{"compound": "Zr2Ni6Ga", "space_group": "P-3m1", "method": "DFT-r2SCAN", "unscreened free-carrier plasma energy ħω_p [eV]": 3.54, "lowest unscreened intraband plasma energy over electric-field directions [eV]": 3.16, "lowest volume plasmon energy E_p [eV]": 14.91, "localised surface plasmon Q factor (−ε_1/ε_2) for 633 nm light": 0.17, "opaque-surface solar absorptance α_sol [%]": 38, "visible light transmission (VLT) through a 10 nm film [%]": 19}
{"compound": "alpha2-Au3Zn", "method": "DFT-r2SCAN", "unscreened free-carrier plasma energy ħω_p [eV]": 5.15, "lowest unscreened intraband plasma energy over electric-field directions [eV]": 4.94, "localised surface plasmon Q factor (−ε_1/ε_2) for 633 nm light": 2.0, "opaque-surface solar absorptance α_sol [%]": 23, "visible light transmission (VLT) through a 10 nm film [%]": 36, "energy width ΔE of the hyperbolic window [eV]": 0.00}
{"compound": "LaCuAu4In2", "space_group": "R-3m", "method": "DFT-r2SCAN", "unscreened free-carrier plasma energy ħω_p [eV]": 5.33, "lowest unscreened intraband plasma energy over electric-field directions [eV]": 3.29, "lowest volume plasmon energy E_p [eV]": 11.50, "localised surface plasmon Q factor (−ε_1/ε_2) for 633 nm light": 0.52, "opaque-surface solar absorptance α_sol [%]": 32, "visible light transmission (VLT) through a 10 nm film [%]": 26}
{"compound": "PtAl", "space_group": "C2/m", "method": "DFT-r2SCAN", "unscreened free-carrier plasma energy ħω_p [eV]": 4.99, "lowest unscreened intraband plasma energy over electric-field directions [eV]": 3.10, "lowest volume plasmon energy E_p [eV]": 21.00, "opaque-surface solar absorptance α_sol [%]": 47, "visible light transmission (VLT) through a 10 nm film [%]": 23, "energy width ΔE of the hyperbolic window [eV]": 0.30}
{"compound": "La4Bi2PS", "space_group": "Imma", "method": "r2SCAN+rVV10", "unscreened free-carrier plasma energy ħω_p [eV]": 2.59, "lowest volume plasmon energy E_p [eV]": 10.37, "opaque-surface solar absorptance α_sol [%]": 65, "visible light transmission (VLT) through a 10 nm film [%]": 46, "energy width ΔE of the hyperbolic window [eV]": 0.00, "mean imaginary part of the interband dielectric function from 800 to 2500 nm": 5.5}
{"compound": "TiTaN", "space_group": "Pnma", "method": "DFT-r2SCAN", "unscreened free-carrier plasma energy ħω_p [eV]": 3.29, "lowest unscreened intraband plasma energy over electric-field directions [eV]": 2.57, "lowest volume plasmon energy E_p [eV]": 19.63, "opaque-surface solar absorptance α_sol [%]": 43, "visible light transmission (VLT) through a 10 nm film [%]": 23, "energy width ΔE of the hyperbolic window [eV]": 0.00}
{"compound": "Sr2Pt3Ga4Sn", "space_group": "P-4m2", "method": "DFT-r2SCAN", "unscreened free-carrier plasma energy ħω_p [eV]": 4.76, "lowest unscreened intraband plasma energy over electric-field directions [eV]": 2.68, "lowest volume plasmon energy E_p [eV]": 13.10, "localised surface plasmon Q factor (−ε_1/ε_2) for 633 nm light": 0.37, "opaque-surface solar absorptance α_sol [%]": 36, "visible light transmission (VLT) through a 10 nm film [%]": 27}
{"compound": "PtAg2Zn3", "space_group": "Cmmm", "method": "DFT-r2SCAN", "unscreened free-carrier plasma energy ħω_p [eV]": 7.58, "lowest unscreened intraband plasma energy over electric-field directions [eV]": 7.23, "lowest volume plasmon energy E_p [eV]": 11.45, "localised surface plasmon Q factor (−ε_1/ε_2) for 633 nm light": 3.6, "opaque-surface solar absorptance α_sol [%]": 19, "visible light transmission (VLT) through a 10 nm film [%]": 54}